Calculated properties

Within DFT-PBE, monoclinic ordered CdS0.5Se0.5 (Cm, monoclinic) (ordered, space group Cm, 56% unlike pairs) is found to have a theoretical density of 4.995 g/cm3, an average nearest-neighbour interatomic distance of 2.598 Å, an a of 15.86 Å, a lattice constant b of 4.292 Å, a lattice constant c of 10.20 Å and a β angle of the conventional unit cell of 105.3 degrees.